With r2SCAN, we obtain for Ag1 Dy1 Si1 [No. 189] an ε_2^inter(3 eV) of 20 and an ε_2^inter(5 eV) of 7.7.